DFT results

- BiSbSe3 (C2/m), sheet, 1 layer: PET-OMAD-S+D3(BJ) (machine-learned potential) energy of cleavage 0.7 J m-2
- ZrTaSi4 (Pm): GGA-PBE mean atomic volume 16 Å³ per atom
- NbSiAs (P4/nmm, no. 129), indium at the silicon position (InSi), 1 in 8: GGA-PBEsol ΔE_sub 2.1 eV
- cadmium aluminate (CdAl₂O₄) (I4₁/amd, no. 141), lithium at the cadmium position (LiCd), 1 in 4: GGA-PBE (remark: doubtful: the moment doesn't fit the electron count, so bands are partly filled on this k-mesh) computed max. energy gap near E_F 3.185 eV, computed occupied-unoccupied gap 0.000 eV
- ZnAl2O4 spinel (Fd-3m), Mg substituting for Zn, 1 in 4: GGA-PBE (remark: doubtful: it includes the strain energy of another functional's geometry) ΔE_sub -2.5 eV
- hafnium molybdenum nitride (Hf₃MoN₄) (Pmn2₁, no. 31): DFT-LDA ρ 13.03 g/cm^3, mean nearest-neighbour distance 2.209 Å, a 5.693 Å, lattice parameter b 5.969 Å, unit cell dimension c 5.157 Å, mean interatomic distance between hafnium and its 6 nearest neighbouring atoms 2.238 Å
- hexagonal GaTe (P63/mmc): PBE+D3(BJ) a 4.075 Å, unit cell dimension c 16.64 Å, ρ 5.476 g/cm^3, mean nearest-neighbour distance 2.560 Å, mean spacing of neighbouring layers 8.320 Å; vs measured: a = 4.06, c = 16.96 Å (GaS type); GaTe (monoclinic, C2/m): density 5.44 g/cm³
- ordered Sc₀.₅In₀.₅N (P4/mmm, no. 123), selenium at the nitrogen position (SeN) (next to 2 In and 4 Sc), 1 in 16: LAK (remark: doubtful: it includes the strain energy of another functional's geometry) ΔE_sub 3.0 eV
- TiSi, (100) film, about 11 Å thick, with Hf for the outermost Ti: GGA-PBEsol workfunction 3.6 eV
- titanium tin oxide (TiSnO₄) (I-4m2, no. 119), (100) face, 7.7 Å film: HSE03 E_vac − E_CBM 4.0 eV
- La2ZnTiO6 (R-3), Hf substituting for La, 1 in 6: GGA-PBEsol a 5.577 Å, unit cell dimension c 13.50 Å, mean dopant-site bond length (CN = 3) 2.065 Å, ΔV/V (per-atom volumes) 0.181 %
- ordered MoSe₀.₅S₁.₅ (Cm, no. 8), sheet, 2 layers: PBE0@PBE computed minimum direct band gap 2.535 eV